Calculated properties

[DFT-PBEsol] NiMoTi2 (No. 123): density of states within about 0.2 eV of the Fermi level = 0.915 states/eV per atom, mean Fermi velocity = 2.944 10⁵ m/s, shear modulus (Hill average) = 49.33 GPa, Young's modulus (Hill average) = 135.3 GPa, elastic constant C11 = 252.0 GPa, elastic constant C12 = 169.0 GPa
[DFT (LDA)] CoAl3 (P63/mmc), +0.75% uniaxial strain along [0001]: density of states within about 0.2 eV of the Fermi level = 0.202 states/eV per atom, energy relative to the unstrained cell = 0.706 meV/atom, uniaxial stress, positive in tension = 2.214 GPa